Calculations on the MgGa<sub>2</sub>SiAs<sub>4</sub>(103) surface (space group I-42m, tetragonal) with r²SCAN yield a γ<sub>surf</sub> of 0.80 J m-2.